WC gives Sc₂PtGa in P4/mmm a formation energy of -1.0 eV per atom.
DFT-r2SCAN predicts that ordered Mg₀.₈Zn₀.₂Se₀.₂Te₀.₈ in R3m has a mean electron effective mass of 0.17 electron masses.